crystal & symmetry & system & functional & net moment [μB/atom] \\
\hline
RuZrSr$_2$O$_6$ & I4/m, tetragonal & - & revPBE & 0.2 \\
Heusler Ni2MnSn & Fm-3m & (110) surface, 4.3 Å film & LDA & 1.1 \\
WHfC & - & (11-20) surface slab, around 8 angstroms thick, outermost hafnium swapped out for vanadium & LDA & 0.1 \\
PtCo & - & (001) surface slab, around 9 Å thick, {311} surface in the parent cubic setting & r2SCAN & 1.2 \\